[1-10] asymmetric tilt Σ3 (77-5)/(-1 -1 11) GB of Si (diamond structure) by r²SCAN (remark: from thin grains and few k-points, so it can be tenths of an eV off; the two grains' band edges are offset, which narrows the gap; a lower structure may exist; may depend on the cell's size) -> calculated E_gap 0.00 eV
O vacancy near the HfO2/SiO2/Si0.75Ge0.25(001) interface (Si0.75Ge0.25 strained to Si), 0.7 Å into the amorphous SiO2 from interface 1, the upper (001) face of Si0.75Ge0.25 against SiO2, total charge 0, reaction: Si-Si + H2 → Si-H + H-Si by r²SCAN (remark: one path at one site in one model; not checked against measurements) -> ETS − E(site⁰) − E(H2, gas) 1.59 eV, energy change from the isolated neutral site and gaseous H2 to the final state -0.76 eV